Simulation summary

With r2SCAN on HSE06 geometries, we obtain for a Mnᵢ-Ga_{Si} pair in diamond cubic Si (charge +1, spin 5/2, about C3v symmetry, nucleus: Si with 4 Si at 2.34 to 2.42 Å and 1 Mn at 2.52 Å, 2.52 Å from the atom with the most spin, mean of 3 alike) (remark: the isotropic part lacks core polarization) a ²⁹Si a_iso of 2.65 MHz and an A_dip(²⁹Si) (A∥ = A_iso + 2A_dip) of 1.00 MHz. With DD-PBE0 on HSE06 geometries, we obtain for a Hf_{Si}-Al_{Si} pair in alpha-quartz SiO₂ (charge 0, spin 1/2, about C1 symmetry, nucleus: Si with 4 O at 1.60 to 1.62 Å, 5.46 Å from the atom with the most spin) (remark: HSE06, which gave the structure, may spread the hole too far; the isotropic part lacks core polarization) a ²⁹Si a_iso of 0.44 MHz and an A_dip(²⁹Si) (A∥ = A_iso + 2A_dip) of -0.17 MHz. Calculations on a Sc_{Si}-B_{C} pair in 4H-SiC (4H polytype, charge -1, spin 1/2, on the hexagonal site of C and the quasi-cubic site of Si, about Cs symmetry, nucleus: Si with 4 C at 1.86 to 1.89 Å, 4.52 Å from the atom with the most spin, mean of 2 alike) with DD-PBE0 on HSE06 geometries (remark: the isotropic part lacks core polarization) yield a ²⁹Si a_iso of -15.7 MHz and an A_dip(²⁹Si) (A∥ = A_iso + 2A_dip) of -2.30 MHz. Calculations on a Si_{Y}-N_{O} pair in cubic Y₂O₃ [Ia3̄, no. 206] (charge +3, spin 1/2, on the Y site with 6 O at a mean 2.28 Å, about C1 symmetry, nucleus: Si with 3 O at 1.64 to 1.66 Å and 1 N at 1.81 Å, part of the defect, 1.81 Å from the atom with the most spin) with DD-PBE0 on HSE06 geometries (remark: the isotropic part lacks core polarization) yield a ²⁹Si a_iso of 27.5 MHz and an A_dip(²⁹Si) (A∥ = A_iso + 2A_dip) of 0.42 MHz. Calculations on a Si_{N}-C_{N} pair in beta-Si₃N₄ (charge -1, spin 1/2, on the N site with 3 Si at a mean 1.73 Å and the N site with 3 Si at a mean 1.73 Å, about C1 symmetry, nucleus: Si with 1 C at 1.95 Å and 3 Si at 2.11 to 2.19 Å, part of the defect, 2.11 Å from the atom with the most spin) with DD-PBE0 on HSE06 geometries (remark: this charge is never the stable one; the isotropic part lacks core polarization) yield a ²⁹Si a_iso of -46.8 MHz and an A_dip(²⁹Si) (A∥ = A_iso + 2A_dip) of -8.84 MHz. Calculations on a Sn_{Hf}-Si_{Hf} pair in monoclinic HfO₂ [P2₁/c, no. 14] (charge -1, spin 1/2, about C1 symmetry, nucleus: Si with 4 O at 1.65 to 1.72 Å, part of the defect, 3.92 Å from the atom with the most spin) with HSE06 (remark: this charge is never the stable one; the isotropic part lacks core polarization) yield a ²⁹Si a_iso of -21.6 MHz and an A_dip(²⁹Si) (A∥ = A_iso + 2A_dip) of -0.97 MHz. With HSE06, we obtain for P on Si's site next to Ti on Hf's site in HfSiO4 [I41/amd] (charge -2, spin 1/2, about C1 symmetry, nucleus: Si with 4 O at 1.62 to 1.63 Å, 3.46 Å from the atom with the most spin) (remark: the isotropic part lacks core polarization) a ²⁹Si a_iso of -6.09 MHz and an A_dip(²⁹Si) (A∥ = A_iso + 2A_dip) of -0.67 MHz. With HSE06, we obtain for vanadium at the Si position in N2 O1 Si2 [Cmc2₁, no. 36] (charge -2, spin 3/2, about C1 symmetry, nucleus: Si with 1 O at 1.64 Å and 3 N at 1.65 to 1.76 Å, 3.28 Å from the atom with the most spin) (remark: the isotropic part lacks core polarization) a ²⁹Si a_iso of -14.7 MHz and an A_dip(²⁹Si) (A∥ = A_iso + 2A_dip) of -0.69 MHz. With HSE06, we obtain for a V_{Si}-F_{O} pair in zircon-type ZrSiO₄ (charge 0, spin 1/2, about Cs symmetry, nucleus: Si with 4 O at 1.62 to 1.64 Å, 4.33 Å from the atom with the most spin, mean of 2 alike) (remark: the isotropic part lacks core polarization) a ²⁹Si a_iso of 0.57 MHz and an A_dip(²⁹Si) (A∥ = A_iso + 2A_dip) of -0.13 MHz. With DD-PBE0 on HSE06 geometries, we obtain for a Si_{B}-O_{N} pair in h-BN (at the measured lattice, charge +1, spin 1/2, about Cs symmetry, nucleus: Si with 2 N at 1.68 Å and 1 O at 1.75 Å, part of the defect and with the most spin) (remark: the isotropic part lacks core polarization) a ²⁹Si a_iso of -1097 MHz and an A_dip(²⁹Si) (A∥ = A_iso + 2A_dip) of -62.7 MHz.